DFT results

formula, symmetry, system, method, result
AlP3, R-3m, -, rev-vdW-DF2, DOS within ~0.2 eV of E_F 0.069 states/eV per atom
GdPdSb, -, "(10-10) slab, about 8 Å thick, with nickel in place of the outermost palladium", HSE06, net magnetization 2.33 μB/atom
Fe4Al3Ge, #123, -, r2SCAN, maximum spin magnetic moment on a single atom 1.011 μ_B
YAgS2, #5, -, PBEsol, E_f -1.37 eV/atom